Simulation summary

With PBEsol ΔSCF on r2SCAN+rVV10 geometries, we obtain for a surface Al atom (bonded to 3 O, and to F of the adsorbate; 0.5 Å above the adsorbate-free surface's top heavy atom; one of 2 alike) beside reacted SiF2 (split into Si (on O) and 2 × F (on Al)) on clean α-Al₂O₃(0001) (θ = 0.73 nm⁻²) (remark: its lab check passed, but had no case like this; other products may be lower) a ΔBE(Al 2p3/2) vs. the substrate peak of -0.29 eV.

Calculations on the aqueous conversion of [TiO(HPO4)(H2O)4] (distorted octahedral, singlet, ligand bound by 1 phosphoryl O, protonated at phosphoryl O) to [Ti(H2PO4)(OH)3(H2O)2] (octahedral, singlet, ligand bound by 1 phosphoryl O, protonated at phosphoryl O ×2) (balanced by liquid water; ligand, in any protonation state: phosphate) with r2SCAN-D4/SMD//B3LYP-D4 with no outer waters (remark: not checked against measurements) yield a standard Gibbs free energy change at 25 °C of -12.5 kJ mol⁻¹.

With HSE06 on r2SCAN geometries, we obtain for an In atom (neighbours O at 2.04, 2.08, 2.11 and 2.13 Å; nearest metal Ga at 3.24 Å; 5.83 Å from the defect) at an O vacancy (charge +1; the missing O was bonded to 1 In, 1 Ga and 1 Zn; nearest metals In at 2.2 Å, Ga at 2.5 Å, Zn at 2.6 Å, Zn at 2.7 Å and In at 3.4 Å) in amorphous InGaZnO_x (In/Ga/Zn molar ratio 3/2/1) (remark: not checked against measurements; a learned potential made the glass; it may ionize in a larger cell; this method's Ga and In couplings were 30 to 70% too small in two measured radicals; the isotropic part lacks core polarization; this form is never the stable one in HSE06) an isotropic part of the ¹¹⁵In hyperfine tensor of 178 MHz, a smallest-magnitude eigenvalue of the In-115 hyperfine matrix of 177 MHz, an intermediate-magnitude principal value of the ¹¹⁵In hyperfine tensor of 178 MHz and a largest-magnitude principal value of the ¹¹⁵In hyperfine tensor of 180 MHz.

With LAK on r2SCAN geometries, we obtain for Si₃Ge:Sb (P-4m2, 12.5% of Ge sites, [Sb] = 1.5×10²¹ cm⁻³) (chemically ordered alloy, periodic neutral impurities, r2SCAN lattice of the undoped host, spin-orbit coupling neglected) (remark: the same calculation in HSE06 missed its lab check; the sampled k-points may miss some valleys) an optical mass of the pristine host at the same free-electron density with compensating jellium of 0.473 m_e and a bare plasma energy of the jellium-doped host at the same electron density of 2.10 eV.

Calculations on Mo(N(CH3)2)4 adsorbed on Si-terminated tetragonal MoSi2(112) precovered with 3.6 N(CH3)2 per nm² (slab area 1.65 × 10⁻¹⁴ cm² per cell) with r2SCAN+rVV10//rev-vdW-DF2 (remark: the same calculation in rev-vdW-DF2 missed its lab check on clean surfaces; an adsorbed state may be short-lived; it binds differently on the clean surface) yield a shift in adsorption energy vs. the clean surface (positive if weaker) of 1.08 eV.

Calculations on the gas-phase reaction BH2N(C(CH3)(NCH3))(CH3) → BHN(C(CH3)(NCH3))(CH3) + H with PBE0-D3(BJ) (remark: not checked against measurements) yield a heat of reaction, ΔH, at 298 K of 342.9 kJ mol⁻¹ and a molar reaction entropy at 298 K, 1 bar of 113 J/(mol K).

With r2SCAN+rVV10, we obtain for the reaction Al(CH3)3(g) → Al(CH3)2* + CH3* (dissociative adsorption; Al(CH3)2 goes to the C atom and CH3 to the Si atom) at an atom of a step's edge and a top atom bonded to it (bare Si and bare C) on 4H-SiC(0001̄) with single-bilayer steps and hydrogen passivation everywhere but the reaction site (slab model with a 2.62 nm² lateral cell) a d(Al-C) of the new bond, product of 1.95 angstrom and a d(C-Si) of the new bond, product of 1.90 angstrom.

With transition-state theory on rev-vdW-DF2//r2SCAN+rVV10 (no better than guessing on published processes), we obtain for the initial uptake of tricarbonyl(trimethylenemethane)ruthenium after the inhibitor butylamine (100 Pa; a full layer wherever it stays) on bare Ru(0001) vs. a-SiO₂ (4.1 OH/nm²) (precursor gas at 10 Pa) (remark: this method missed its lab check on sticking probabilities; first steps on ideal surfaces, not a film's selectivity; one patch of a glass that a learned potential made; the limits are for a further step that takes 1 s or no time; the reference surface relaxed to a lower form; the slab has a lower form; this approach missed its lab check on selectivity; uptake on Ru(0001) is rough) a lower limit of log_10[R_uptake(Ru(0001))/R_uptake(SiO₂)] at 250 °C of 3.2, a lower limit of log_10[R_uptake(Ru(0001))/R_uptake(SiO₂)] at 350 °C of 2.8, an upper limit of log10 of the uptake rate on Ru(0001) over that on SiO₂ at 250 °C of 5.5 and an upper limit of log10 of the uptake rate on Ru(0001) over that on SiO₂ at 350 °C of 6.8.

Calculations on an unsupported (001) nanosheet comprising 6 cationic layers of orthorhombic Pca21-Hf₀.₅Zr₀.₅O₂ (NH₃ coverage of 1 per 26 Å² on each side, polar axis along [001], Hf and Zr on alternating planes, faces identified by the as-cut polarization) with r2SCAN+rVV10 (remark: not checked against measurements; the film left that phase as it relaxed, and what it became depends on the search) yield an average bond length d_avg in cation layer 1 counted from the face on the positive side of the polarization of 2.102 angstrom, an average bond length d_avg in cation layer 2 counted from the face on the positive side of the polarization of 2.117 angstrom, an average bond length d_avg in cation layer 3 counted from the face on the positive side of the polarization of 2.120 angstrom, an average bond length d_avg in cation layer 4 counted from the face on the positive side of the polarization of 2.120 angstrom, an average bond length d_avg in cation layer 5 counted from the face on the positive side of the polarization of 2.117 angstrom and an average bond length d_avg in cation layer 6 counted from the face on the positive side of the polarization of 2.098 angstrom.

With B2GP-PLYP-D3(BJ)//ωB97X-D3(BJ), we obtain for gaseous AlCl3(thf) (name: trichloro(tetrahydrofuran)aluminium) (remark: not checked against measurements; the ion is at best metastable) a vertical detachment energy of the anion (weakly bound fragments) of 2.83 eV.

Calculations on Pt(Si) in zinc-blende SiGe (ordered-alloy cell, N↑ − N↓ equivalent to 1 μB with defect charge +1 and 2 μB with defect charge 0) with HISS (remark: the same atoms are lower as another defect; the spin is unsure; such values missed their lab check) yield an emission FWHM at 0 K for electron capture in charge state +1 of 0.09 eV and a full width at half maximum of the emission band at 0 K for hole capture at charge 0 of 0.10 eV.

With rev-vdW-DF2//r2SCAN+rVV10, we obtain for HNMe2 adsorbed on amorphous SiO2 with 4.1 OH per nm² (molecular adsorption, coverage 0.69 nm⁻²) (remark: the same calculation in r2SCAN+rVV10 missed its lab check; one small patch, and a learned potential made the glass; the surface is metastable, as it has a lower form; at best metastable, as a reacted form is lower in r2SCAN+rVV10) an electronic adsorption energy ΔE_ads, exothermic negative of -0.96 eV.